Computed values

| Formula | Space group | Method | Result |
|---|---|---|---|
| Cs1 Mn1 Se2 | #15 | r2SCAN+rVV10 | field gradient Vzz (Cs) -2.49 ×10²¹ V/m²; field gradient's asymmetry (Cs) 0.75; quadrupole coupling size (Cs) 0.207 MHz; highest NQR line (Cs) 0.042 MHz; field gradient Vzz (Mn) 2.44 ×10²¹ V/m²; field gradient's asymmetry (Mn) 0.38 |
| Pd1 Sm1 Sn1 | #62 | r²SCAN | field gradient Vzz (Pd) 4.56 ×10²¹ V/m²; field gradient's asymmetry (Pd) 0.44; quadrupole coupling size (Pd) 72.7 MHz; highest NQR line (Pd) 21.1 MHz; field gradient Vzz (Sn) 10.7 ×10²¹ V/m²; field gradient's asymmetry (Sn) 0.04 |
| Mn1 S8 V4 | #12 | r²SCAN | field gradient Vzz (Mn) -2.09 ×10²¹ V/m²; field gradient's asymmetry (Mn) 0.67; quadrupole coupling size (Mn) 16.7 MHz; highest NQR line (Mn) 4.66 MHz |
| Co1 V3 Zr2 | #38 | r²SCAN | field gradient Vzz (Co) 1.39 ×10²¹ V/m²; field gradient's asymmetry (Co) 0.69; quadrupole coupling size (Co) 14.1 MHz; highest NQR line (Co) 2.87 MHz |
| As1 F11 H1 N1 S1 Xe1 | #2 | r2SCAN+rVV10 | field gradient Vzz (Xe) 181 ×10²¹ V/m²; field gradient's asymmetry (Xe) 0.06; quadrupole coupling size (Xe) 498 MHz; highest NQR line (Xe) 249 MHz; field gradient Vzz (S) -4.83 ×10²¹ V/m²; field gradient's asymmetry (S) 0.11 |
| C7HClKNO4 | P21/c | r2SCAN+rVV10 | field gradient Vzz (K) -0.78 ×10²¹ V/m²; field gradient's asymmetry (K) 0.92; quadrupole coupling size (K) 1.14 MHz; highest NQR line (K) 0.648 MHz; field gradient Vzz (N) -7.17 ×10²¹ V/m²; field gradient's asymmetry (N) 0.39 |
| Co1 Fe1 Ti6 | #139 | r²SCAN | field gradient Vzz (Fe) -1.49 ×10²¹ V/m²; field gradient's asymmetry (Fe) 0.00; field gradient Vzz (Co) -1.14 ×10²¹ V/m²; field gradient's asymmetry (Co) 0.00; quadrupole coupling size (Co) 11.5 MHz; highest NQR line (Co) 2.47 MHz |
| Hg1 Li1 P1 S4 | #82 | r²SCAN | field gradient Vzz (S) 17.6 ×10²¹ V/m²; field gradient's asymmetry (S) 0.65; quadrupole coupling size (S) 29.6 MHz; highest NQR line (S) 15.8 MHz |